Calculated properties

According to MACE-MPA-0 (machine-learned potential), Lu₂AlGaO₆ [#146] has a mean atomic volume of 11 Å^3/atom. According to PBEsol, zinc blende GaSb [#216] has a mean atomic volume of 29 Å^3/atom. At the PET-MAD-S 1.6 (machine-learned potential) level, MgSiN₂ [#166] shows a mean atomic volume of 8 Å^3/atom. According to AM05, InCu2Sb [P-6m2] has a mean atomic volume of 19 Å^3/atom. At the PET-OMat-S (machine-learned potential) level, ZrTi₂N₃ [#164] shows a mean atomic volume of 10 Å^3/atom. According to PET-MAD-S 1.6 (machine-learned potential), InGa₃As₃P [#38] has a mean atomic volume of 24 Å^3/atom. According to Stillinger-Weber (force field), Hg₃Zn₅S₈ [#6] has a mean atomic volume of 22 Å^3/atom. According to EAM (force field), Al₄NiAg₃ [#166] (remark: doubtful: it relaxed to a cell whose proportions differ from the given one's by over 8%) has a mean atomic volume of 16 Å^3/atom.